Computed values

Crystal & Space group & System & Method & Remark & Result \\
\hline
HfO2 & Pca21 & Si on Hf's site next to Y on Hf's site & PBE0 & the host may rearrange around Si_Hf–Y_Hf(+2); the host may rearrange around Y_Hf(+1) & complex binding energy for (Si$_{\mathrm{Hf}}$–Y$_{\mathrm{Hf}}$)$^{+2}$ formed from Si$_{\mathrm{Hf}}^{+1}$ + Y$_{\mathrm{Hf}}^{+1}$ (energy released on pairing) 0.48 eV \\
(101)-oriented Hf$_{2}$Pd$_{2}$InSb surface & I-42d, #122 & outermost layer half a plane of Pd, subsurface HfSb, from the bulk band edges & HSE06 & - & CBM depth below vacuum 3.6 eV \\
Ga3AlP4 & I-42m & interstitial Ga & r2SCAN with HSE06 band edges & - & zero-phonon line (ZPL) for electron capture at q = +2 1.73 eV; structural relaxation energy after a defect of charge +2 captures an electron 0.20 eV; vertical emission energy for radiative electron capture by the +2 state 1.54 eV; emission FWHM at 300 K for electron capture in charge state +2 0.25 eV \\
MgZn2O3 & Cc & (13-3) surface, ending in MgZn2O3 over MgZn2O3, from the bulk band edges & r2SCAN & - & valence band maximum below the vacuum level 6.0 eV \\
Bi$_{6}$SeO$_{12}$ & R-3, #148 & Bi vacancy (V$_{\mathrm{Bi}}$), host decomposition products as atomic reservoirs & r2SCAN with HSE06 band edges & - & formation energy (E$_{F}$ = E$_{g}$/2) 1.87 eV \\
K$_{2}$Cd(SeO$_{3}$)$_{2}$ & R-3m, #166 & interstitial O (O$_{\mathrm{i}}$) & r2SCAN with HSE06 band edges & further charges may be stable & number of unpaired spins in charge state +1 1; number of unpaired spins in charge state 0 0.00; number of unpaired spins in charge state -1 1; number of unpaired spins in charge state -2 0.00 \\
(311)-oriented Ni$_{4}$TiGeO$_{8}$ surface & F-43m, #216 & outermost layer half a plane of Ni, subsurface 4 O and Ge, from the bulk band edges & HSE06 & - & CBM depth below vacuum 3.1 eV \\
ordered Mg$_{0.2}$Cd$_{0.8}$Te & R3m, #160 & Cr replacing Mg (Cr$_{\mathrm{Mg}}$) & HSE06 & - & (+1/0) thermodynamic transition level above the valence band edge 0.01 eV; (+1/0) thermodynamic transition level below the conduction band edge 1.78 eV; (0/-1) thermodynamic transition level above the valence band edge 1.42 eV; (0/-1) thermodynamic transition level below the conduction band edge 0.37 eV \\
Hf5Ge3 & P63/mcm & (0001) surface, ending in half a plane of Hf over Hf3Ge3 & r2SCAN & - & work function Φ 3.5 eV \\
(101)-oriented Ba$_{4}$SrCa$_{4}$ surface & I4/mmm, #139 & outermost layer 2 Ca, subsurface Ba & r2SCAN & - & surface energy 0.4 J/m2 \\
(001)-oriented PbO-type iron selenide surface & - & outermost layer Se, subsurface 2 Fe, from the bulk band edges & r2SCAN+rVV10 & - & valence band maximum below the vacuum level 4.9 eV \\
(0001)-oriented Ag$_{6}$ZrF$_{12}$ surface & R-3, #148 & outermost layer 3 F, subsurface 3 F and 3 Ag & r2SCAN & - & work function Φ 6.4 eV \\
HgTe & F-43m & dilute Cu solute & r2SCAN+rVV10 & it replaces Hg & ΔH$_{soln}$ (at solute saturation) 0.20 eV; solute relaxation volume -27.0 Å³ per solute atom \\
(001)-oriented LaAu$_{2}$GaSn surface & P4/nmm, #129 & outermost layer half a plane of Au, subsurface Sn & r2SCAN & - & displacement of surface gold atoms away from the middle of the slab -0.70 angstrom \\
ordered SrZr$_{0.75}$Ti$_{0.25}$O$_{3}$ & P-1, #2 & La replacing Sr (La$_{\mathrm{Sr}}$), 2i site at (0.5, 0.98, 0.74), under the growth conditions most favorable for the defect & r2SCAN with HSE06 band edges & further charges may be stable & formation energy at the VBM for charge state +1 -3.50 eV \\
α-TeO2 & P41212 & interstitial H & HSE06 & - & (+1/-1) thermodynamic transition level above the valence band edge 3.04 eV; (+1/-1) thermodynamic transition level below the conduction band edge 1.12 eV \\
Ru0.75Re0.25 & P63/mmc & random alloy & r2SCAN & - & E$_{f}$ -0.1 eV per atom \\
r-BS & R-3m & F on S's site & r2SCAN+rVV10 with HSE06 band edges & - & zero-phonon line (ZPL) for electron capture at q = +1 1.95 eV; structural relaxation energy after a defect of charge +1 captures an electron 0.21 eV; avg. phonon energy (e⁻ capture at q = +1) 60 meV; S (Huang–Rhys, lower bound) for e⁻ capture at q = +1 3.5; classical electron capture barrier for charge state +1 3.70 eV; vertical emission energy for radiative electron capture by the +1 state 1.75 eV \\
sulvanite-type copper tantalum sulfide & P-43m, #215 & F replacing S (F$_{\mathrm{S}}$) & r2SCAN with HSE06 band edges & - & number of unpaired spins in charge state +1 0.00; number of unpaired spins in charge state 0 1; number of unpaired spins in charge state -1 0.00 \\
(001)-oriented Li$_{2}$Sr$_{3}$ surface & P4$_{2}$/mnm, #136 & outermost layer half a plane of Sr, subsurface Li & r2SCAN & - & mean tensile surface stress (τ$_{11}$ + τ$_{22}$)/2 0.1 N/m \\
(010)-oriented BaFe$_{3}$(PO$_{4}$)$_{3}$ surface & Imma, #74 & outermost layer half a plane of O, subsurface half a plane of BaPO$_{2}$, half a plane of O and FeO$_{2}$ & r2SCAN+U & - & calculated surface gap 0.70 eV \\
LiNb3O8 & Cmcm & interstitial H & r2SCAN with HSE06 band edges & further charges may be stable & number of unpaired spins in charge state +1 0.00; number of unpaired spins in charge state 0 1 \\
Ba$_{3}$NbAsO$_{8}$ & R-3m, #166 & randomly substituted solid solution & r2SCAN & - & E$_{f}$ -2.8 eV per atom \\
Zn$_{3}$GaAlSe$_{6}$ & R3, #146 & Li replacing Zn (Li$_{\mathrm{Zn}}$) & r2SCAN with HSE06 band edges & further charges may be stable & number of unpaired spins in charge state 0 1; number of unpaired spins in charge state -1 0.00 \\